DFT results

## LiTiRhPb [F-43m]
DFT-PBEsol results
remark: doubtful
hole effective mass (harmonic mean over directions): 0.961 m0

## Al7As5PSb [R3m]
DFT (LDA) results
hole effective mass (harmonic mean over directions): 0.300 m0

## ordered GaP0.6As0.4 [Imm2]
MVS results
hole effective mass (harmonic mean over directions): 0.277 m0

## aluminium monoxycarbide (Al2CO) [P-4m2]
DFT-PBEsol results
hole effective mass (harmonic mean over directions): 0.693 m0
GH: 92.03 GPa
E_Hill: 230.7 GPa
elastic stiffness coefficient c11: 326.3 GPa
elastic stiffness coefficient c12: 79.60 GPa